When an isolated pair of neutral Fe and Zr atoms (lowest electronic state found, spin-unrestricted) is calculated with scalar-relativistic MP2 (remark: unlike r2SCAN's), the N_α − N_β at R = 1.4 Å is 2.

We ran scalar-relativistic r²SCAN on an isolated system of one neutral gallium atom and one neutral xenon atom (spin-polarized (unrestricted), lowest state found) and found that its N_α − N_β at R = 1.3 Å is 1, its N_α − N_β at R = 1.4 Å is 1, its N_α − N_β at R = 1.5 Å is 1, its N_α − N_β at R = 1.6 Å is 1, its N_α − N_β at R = 1.8 Å is 1 and its N_α − N_β at R = 2 Å is 1.

When an isolated system of one neutral lutetium atom and one neutral platinum atom (spin-polarized (unrestricted), lowest state found) is calculated with scalar-relativistic ωB97M-V (remark: unlike r2SCAN's), the N_α − N_β at R = 0.6 Å is 3 and the N_α − N_β at R = 0.9 Å is 1.

We ran scalar-relativistic MP2 on an isolated system of one neutral calcium atom and one neutral palladium atom (spin-polarized (unrestricted), lowest state found) (remark: unlike r2SCAN's) and found that its N_α − N_β at R = 0.4 Å is 2 and its N_α − N_β at R = 0.45 Å is 2.

When an isolated system of one neutral lithium atom and one neutral boron atom (spin-polarized (unrestricted), lowest state found) is calculated with scalar-relativistic r²SCAN, the N_α − N_β at R = 0.05 Å is 2, the N_α − N_β at R = 0.07 Å is 2, the N_α − N_β at R = 0.1 Å is 2, the N_α − N_β at R = 0.125 Å is 2, the N_α − N_β at R = 0.15 Å is 2 and the N_α − N_β at R = 0.2 Å is 2.

We ran scalar-relativistic Hartree-Fock on an isolated system of one neutral magnesium atom and one neutral cesium atom (spin-polarized (unrestricted), lowest state found) (remark: unlike r2SCAN's) and found that its N_α − N_β at R = 1.3 Å is 3, its N_α − N_β at R = 1.6 Å is 3, its N_α − N_β at R = 1.8 Å is 3 and its N_α − N_β at R = 2 Å is 3.

We ran scalar-relativistic MP2 on an isolated system of one neutral nitrogen atom and one neutral cobalt atom (spin-polarized (unrestricted), lowest state found) (remark: less sure, as one determinant describes the pair poorly; unlike r2SCAN's) and found that its N_α − N_β at R = 0.45 Å is 4.

When an isolated system of one neutral fluorine atom and one neutral iodine atom (spin-polarized (unrestricted), lowest state found) is calculated with scalar-relativistic r²SCAN, the N_α − N_β at R = 1.8 Å is 0.00.

When an isolated system of one neutral cobalt atom and one neutral tungsten atom (spin-polarized (unrestricted), lowest state found) is calculated with scalar-relativistic r²SCAN (remark: spin-contaminated, so the true ground state's may differ), the N_α − N_β at R = 2 Å is 3.

We ran scalar-relativistic LDA on an isolated system of one neutral nitrogen atom and one neutral aluminum atom (spin-polarized (unrestricted), lowest state found) (remark: unlike r2SCAN's) and found that its N_α − N_β at R = 1.5 Å is 0.00.

We ran scalar-relativistic r²SCAN on an isolated system of one neutral beryllium atom and one neutral bromine atom (spin-polarized (unrestricted), lowest state found) and found that its N_α − N_β at R = 0.35 Å is 1, its N_α − N_β at R = 0.4 Å is 1, its N_α − N_β at R = 0.45 Å is 1, its N_α − N_β at R = 0.5 Å is 1, its N_α − N_β at R = 0.6 Å is 1 and its N_α − N_β at R = 0.7 Å is 1.

When an isolated system of one neutral phosphorus atom and one neutral lanthanum atom (spin-polarized (unrestricted), lowest state found) is calculated with scalar-relativistic CCSD(T) (remark: unlike r2SCAN's), the N_α − N_β at R = 0.5 Å is 0.00 and the N_α − N_β at R = 1.4 Å is 0.00.

When an isolated system of one neutral gallium atom and one neutral tungsten atom (spin-polarized (unrestricted), lowest state found) is calculated with scalar-relativistic r²SCAN, the N_α − N_β at R = 1.4 Å is 3, the N_α − N_β at R = 1.5 Å is 3, the N_α − N_β at R = 1.6 Å is 3, the N_α − N_β at R = 1.8 Å is 5, the N_α − N_β at R = 2 Å is 5 and the N_α − N_β at R = 2.4 Å is 5.

When an isolated system of one neutral zinc atom and one neutral gold atom (spin-polarized (unrestricted), lowest state found) is calculated with scalar-relativistic r²SCAN, the N_α − N_β at R = 0.8 Å is 1, the N_α − N_β at R = 0.9 Å is 1, the N_α − N_β at R = 1 Å is 1, the N_α − N_β at R = 1.1 Å is 1, the N_α − N_β at R = 1.2 Å is 1 and the N_α − N_β at R = 1.3 Å is 1.

We ran scalar-relativistic ωB97M-V on an isolated system of one neutral arsenic atom and one neutral technetium atom (spin-polarized (unrestricted), lowest state found) (remark: unlike r2SCAN's) and found that its N_α − N_β at R = 0.3 Å is 2, its N_α − N_β at R = 1.3 Å is 0.00, its N_α − N_β at R = 2 Å is 2 and its N_α − N_β at R = 2.2 Å is 2.

When an isolated system of one neutral copper atom and one neutral niobium atom (spin-polarized (unrestricted), lowest state found) is calculated with scalar-relativistic r²SCAN, the N_α − N_β at R = 1.3 Å is 4, the N_α − N_β at R = 1.4 Å is 4, the N_α − N_β at R = 1.5 Å is 4, the N_α − N_β at R = 1.6 Å is 4, the N_α − N_β at R = 1.8 Å is 4 and the N_α − N_β at R = 2 Å is 4.